Task: estimate the r²SCAN result for MgSc₂Sn₂ in P4/mbm, no. 127.
Answer: near-Fermi-level density of states (DOS, window half-width ≈ 0.4 eV) 0.454 states/eV per atom

Task: estimate the r²SCAN result for a Cu-for-Ir substitution (Cu_Ir) in Ir₂ZnAl in P4/mmm, no. 123 (1-in-16 replacement).
Answer: near-Fermi-level density of states (DOS, window half-width ≈ 0.4 eV) 0.246 states/eV per atom

Task: estimate the r²SCAN result for a neutral F vacancy (6-fold site) in RbCuF3 in P4/mbm (30-atom cell).
Answer: near-Fermi-level density of states (DOS, window half-width ≈ 0.4 eV) 0.318 states/eV per atom

Q: What does PBEsol give for MgHf₁₂In₃ in P4/mmm, no. 123?
A: The near-Fermi-level density of states (DOS, window half-width ≈ 0.4 eV) is 0.822 states/eV per atom.